| Formula | Space group | Case | Theory | E_m(V_Cl) for 3D percolation (HSE06) [eV] |
|---|---|---|---|---|
| KCaCl3 | Pnma | ion: Cl, by: vacancy, directions: 3 | a search for hops corrected in HSE06 (with a learned potential, which alone relaxed some or all structures) | 0.42 |